With transition-state theory on HSE06-D3(BJ)//r2SCAN+rVV10, we obtain for the reaction O-[C4H12NSi]* + Hf(MeCp)2Me2 → O-Hf(MeCp)2Me* + [C4H12NSi]Me (Hf(MeCp)2Me2 = dimethylbis(methylcyclopentadienyl)hafnium) at a full inhibitor layer of bis(dimethylamino)dimethylsilane (bound by SiMe2(NMe2)2 + H* → SiC4H12N* + C2H7N; 2.1 per nm²) on amorphous SiO₂ surface with an OH density of 4.1 nm⁻² (supercell area 1.45 nm², p_gas = 10 Pa) (remark: not checked against measurements; a higher saddle may lie on the way; from a constrained structure, not a true saddle; one patch of a glass that a learned potential made; the slab has a lower form; with estimated vibrations) a log10[k(250 °C)/s⁻¹] for the adsorbed precursor state reacting of -15.9.

Calculations on an isolated pair of neutral O and Xe atoms (lowest electronic state found, positive if the Xe end is positive) with scalar-relativistic r2SCAN yield a dipole moment at R = 1.1 Å of -0.50 D, a dipole moment at R = 1.2 Å of 0.29 D, a dipole moment at R = 1.3 Å of 1.04 D, a dipole moment at R = 1.4 Å of 1.72 D, a dipole moment at R = 1.5 Å of 2.31 D and a dipole moment at R = 1.6 Å of 2.81 D.

With r2SCAN+rVV10//rev-vdW-DF2, we obtain for the reaction SiCl2N(C(CH3)(NCH3))(CH3)* → Me-amd* + SiCl2* on Sc/Si-terminated ScSi(010) (axes c < a < b) (Me-amd: N,N'-dimethylacetamidinate) (remark: the same calculation in rev-vdW-DF2 missed its lab check; the program warned about an electronic state; further bonds break past the saddle) a forward barrier Ea,fwd, referenced to the adsorbed reactant of 0.26 eV.

With r2SCAN+rVV10, we obtain for a shorted capacitor of polar (Pca21) Hf0.5Zr0.5O2 (001) between W(110) electrodes (8 cation planes thick, ordered alloy, bcc W strained to fit the film, abrupt single-domain model, polarization counted from cubic fluorite, with Ta in place of all the outermost cations and 1/2 O added for each outermost cation at its top interface, polarized away from the top interface) (remark: the same calculation in HSE06 missed its lab check) an electron barrier height for polarization directed away from the interface of 1.97 eV, a Schottky barrier for electrons ΦBn (P toward the contact) of 1.99 eV, a depth of the valence-band maximum below the electrode Fermi level (P away from the interface) of 2.69 eV and a hole SBH at the interface on the head side of the polarization vector of 2.66 eV.